Simulation summary

Task: estimate the HSE06 result for zinc at an interstitial site (Zn$_{i}$) in rhombohedral PZT 50/50 (Pb$_{2}$ZrTiO$_{6}$) [R3m] (remark: a lower state may be missing; the host's gap is unsure; this method missed its lab check).
Answer: transition level below conduction band (+1/0) 0.16 eV

Task: estimate the r2SCAN on HSE06 geometries result for a manganese substitutional on hafnium (MnHf) in HZO (HfZrO$_{4}$) [Pc] (polar orthorhombic phase, Hf and Zr in alternate (001) planes, charge -1, spin 2, about C1 symmetry, nucleus: O with 1 Mn at 1.93 Å, 1 Hf at 2.14 Å and 1 Zr at 2.19 Å, 1.93 Å from the atom with the most spin).
Answer: quadrupole coupling eQVzz/h of ¹⁷O -3.58 MHz and net spin on the atom (in its Voronoi cell) 0.014 electrons

Q: What does PBEsol ΔSCF on r2SCAN geometries give for a magnesium substitutional on titanium neighboring a fluorine substitutional on oxygen (MgTi–FO) in rutile (titania) (charge -1, atom: O with 2 Ti at 1.85 to 1.89 Å and 1 Mg at 2.04 Å, 2.0 Å from the defect) (remark: such values missed their lab check)?
A: The core-level O 1s binding-energy shift (relative to the perfect crystal) is -0.16 eV.

Task: estimate the PBE0-D3(BJ)//ωB97X-D3(BJ) result for the reactant complex of the gas-phase oxidative addition Ir(Me-amd)(CO)2 + CH3CH2I → Ir(Me-amd)(C2H5)I(CO)2 (singlet; Me-amd: N,N'-dimethylacetamidinate) (remark: not checked against measurements).
Answer: enthalpy at 298 K relative to the separated reactants -26.7 kJ/mol

Q: What does rev-vdW-DF2 give for the band of the C-O stretch of O bonded to C and three Mo (one mode per cell) at the reacting site after the step W(CO)6 → W(CO)5* + CO* on pristine Mo(110) (simulation cell of 1.1 nm²) (remark: such values missed their lab check in r2SCAN+rVV10; the product may have lower forms)?
A: The harmonic wavenumber is 1030 cm-1.

Task: estimate the HSE06 result for near-interfacial nitrogen vacancy in the Al$_{2}$SiO$_{5}$/GaN(0001) system (d = 4.1 Å from interface 1 into GaN, (0001) Ga-face of GaN abutting Al$_{2}$SiO$_{5}$, NN: 4 Ga) (remark: one site in one model; this method missed its lab check).
Answer: vertical level above valence band of GaN (charge 0 to -1) 3.79 eV, relaxation energy after the vertical transition (charge 0 to -1) 0.73 eV, vertical level above valence band of GaN (charge -1 to 0) 2.27 eV, relaxation energy after the vertical transition (charge -1 to 0) 0.79 eV and mass-weighted displacement ΔQ between the charge states (0/-1) 3.2 amu^½ Å

Task: estimate the r2SCAN result for Mg on Si's site next to a vacancy of O in alpha-quartz SiO2 [P3221] (net spin 1 μB at charge -1 and 0 μB at charge -2, in a metastable form at charge -2) (remark: this method missed its lab check).
Answer: transition level above valence band (-1/-2) 4.49 eV and transition level below conduction band (-1/-2) 2.12 eV

Q: What does r2SCAN give for a Zn atom (bonded to 4 O; 2.47 Å from the defect) at interstitial H (charge -1; as a hydroxyl; nearest metals Zn at 2.5 Å, In at 2.6 Å, In at 2.6 Å, Zn at 2.7 Å and In at 2.9 Å) in indium zinc oxide (amorphous, 2 In per 1 Zn) (remark: not checked against measurements; a learned potential made the glass; it may ionize in a larger cell; metals trap two of the electrons, and in HSE06 such forms are almost never as stable as charge +1; includes a lasting rearrangement of the glass; without the cell's charged background, about 0.2 eV higher per unit of positive charge; with the core hole its sign may differ)?
A: The initial-state Zn 1s binding-energy shift (relative to its element's mean in the defect-free film) is 0.24 eV and the initial-state Zn 1s binding-energy shift (relative to the same atom without the defect) is 0.31 eV.